Simulation summary

formula & system & theory & remark & result \\
\hline
amorphous La2Hf2O7 & H replacing O (H_O), avg. over sites, EF = 0 at the VBM, H2 and O2 molecule references & HSE06 & this method failed its lab check; a learned potential made the glass; the carrier often lies away from the defect & formation energy in charge state 0 5.43 eV; formation energy in charge state -1 9.81 eV \\
amorphous arsenic-tellurium-sulfur (20 at.% As, 53 at.% Te and 27 at.% S) & - & r²SCAN+rVV10 & a learned potential made the glass & mean Born effective charge of arsenic 2.28 e; mean Born effective charge of sulfur -1.89 e; mean Born effective charge of tellurium 0.08 e \\
amorphous Hf56Ta27Al17 oxide & - & r²SCAN+rVV10 & a learned potential made the glass & harmonic heat capacity at 500 K 0.358 J g⁻¹ K⁻¹; harmonic heat capacity at 600 K 0.372 J g⁻¹ K⁻¹ \\
amorphous Hf-Si-La-O (cation ratio Hf:Si:La = 46:39:15) & - & r²SCAN+rVV10 & a learned potential made the glass & mass density (ρ) 6.019 g cm⁻³; modulus of elasticity 94.718 GPa; mean number of nearest neighbours around a cation 5.495; average bond length 2.049 Å; E_form -3.422 eV atom⁻¹ \\
amorphous H50Si50 at 1.932 g/cm³ & - & r2SCAN & a learned potential made the glass & ε(0) 9.783 \\
amorphous SiSe3 & - & r²SCAN+rVV10 & a learned potential made the glass & harmonic heat capacity at 100 K 0.225 J g⁻¹ K⁻¹; harmonic heat capacity at 150 K 0.275 J g⁻¹ K⁻¹; harmonic heat capacity at 200 K 0.307 J g⁻¹ K⁻¹; harmonic heat capacity at 250 K 0.327 J g⁻¹ K⁻¹; harmonic heat capacity at 300 K 0.340 J g⁻¹ K⁻¹; harmonic heat capacity at 400 K 0.354 J g⁻¹ K⁻¹ \\
amorphous silicon-tellurium-selenium (15 at.% Si, 32.3 at.% Te and 52.7 at.% Se) & - & HSE06 & a learned potential made the glass & calculated band gap excluding tail states 1.760 eV \\
amorphous ITZO (Zn:In:Sn = 63:26:11) & - & r²SCAN+rVV10 & a learned potential made the glass & harmonic heat capacity at 100 K 0.202 J g⁻¹ K⁻¹; harmonic heat capacity at 150 K 0.288 J g⁻¹ K⁻¹; harmonic heat capacity at 200 K 0.352 J g⁻¹ K⁻¹; harmonic heat capacity at 250 K 0.398 J g⁻¹ K⁻¹; harmonic heat capacity at 300 K 0.430 J g⁻¹ K⁻¹; harmonic heat capacity at 400 K 0.470 J g⁻¹ K⁻¹ \\
amorphous (La0.54Y0.24Al0.22)2O3 & - & r²SCAN+rVV10 & a learned potential made the glass & ε∞ 3.92; static permittivity εs 21.1 \\
amorphous SiN0.163 (mass density 2.344 g cm⁻³) & - & r²SCAN+rVV10 & a learned potential made the glass & harmonic heat capacity at 100 K 0.274 J g⁻¹ K⁻¹; harmonic heat capacity at 150 K 0.443 J g⁻¹ K⁻¹; harmonic heat capacity at 200 K 0.570 J g⁻¹ K⁻¹; harmonic heat capacity at 250 K 0.662 J g⁻¹ K⁻¹; harmonic heat capacity at 300 K 0.727 J g⁻¹ K⁻¹; harmonic heat capacity at 400 K 0.808 J g⁻¹ K⁻¹ \\
amorphous Hf-Ti-W-O (cation ratio Hf:Ti:W = 50:33:17) & - & r²SCAN+rVV10 & a learned potential made the glass & mean Born effective charge of hafnium 5.22 e; mean Born effective charge of oxygen -2.40 e; mean Born effective charge of titanium 4.91 e; mean Born effective charge of tungsten 5.73 e \\
amorphous C72Si28 at 2.176 g/cm³ & - & r²SCAN+rVV10 & a learned potential made the glass & modulus of elasticity 168.825 GPa; mean coordination number (MCN) 3.330; average bond length 1.737 Å; E_form 0.544 eV atom⁻¹; scalar pressure -2.292 GPa \\
amorphous boron-carbon-nitrogen (57 at.% B, 25 at.% C and 18 at.% N, mass density 1.877 g cm⁻³) & - & r²SCAN+rVV10 & a learned potential made the glass; this method failed its lab check; its conductivities tend to be low & thermal conductivity at 100 K from Allen-Feldman theory 0.385 W/mK; thermal conductivity at 150 K from Allen-Feldman theory 0.657 W/mK; thermal conductivity at 200 K from Allen-Feldman theory 0.914 W/mK; thermal conductivity at 250 K from Allen-Feldman theory 1.14 W/mK; thermal conductivity at 400 K from Allen-Feldman theory 1.59 W/mK; thermal conductivity at 500 K from Allen-Feldman theory 1.76 W/mK \\
amorphous Hf33.7Al2.9O46.2N17.1 & - & r²SCAN+rVV10 & a learned potential made the glass; this method failed its lab check; its conductivities tend to be low & diffuson thermal conductivity (Allen-Feldman) at 300 K 0.813 W/mK; heat diffusivity at 300 K 0.324 mm²/s \\
amorphous nickel-tantalum (51 at.% Ni and 49 at.% Ta) & - & r2SCAN & a learned potential made the glass & harmonic heat capacity at 100 K 0.137 J g⁻¹ K⁻¹; harmonic heat capacity at 150 K 0.170 J g⁻¹ K⁻¹; harmonic heat capacity at 200 K 0.186 J g⁻¹ K⁻¹; harmonic heat capacity at 250 K 0.194 J g⁻¹ K⁻¹; harmonic heat capacity at 300 K 0.198 J g⁻¹ K⁻¹; harmonic heat capacity at 400 K 0.203 J g⁻¹ K⁻¹ \\
amorphous C:H (19 at.% H, mass density 3.125 g cm⁻³) & - & r²SCAN+rVV10 & a learned potential made the glass; the glass is under strong stress; this method failed its lab check; its conductivities tend to be low & thermal conductivity at 100 K from Allen-Feldman theory 0.437 W/mK; thermal conductivity at 150 K from Allen-Feldman theory 0.870 W/mK; thermal conductivity at 200 K from Allen-Feldman theory 1.33 W/mK; thermal conductivity at 250 K from Allen-Feldman theory 1.77 W/mK; thermal conductivity at 400 K from Allen-Feldman theory 2.79 W/mK; thermal conductivity at 500 K from Allen-Feldman theory 3.23 W/mK \\